Simulation summary

With rev-vdW-DF2, we obtain for Al(CH3)2 adsorbed on Al/Ni-terminated NiAl(110) precovered with 6.4 CH per nm² (0.94 nm² cell) (remark: the layer has a lower arrangement that the search missed) a shortest bond from adsorbate Al to surface Ni of 2.46 Å, a shortest bond from adsorbate Al to surface Al of 2.90 Å, a longest Al-C bond length within the adsorbate of 2.00 Å and a C-H bond length within the adsorbate of 1.10 Å.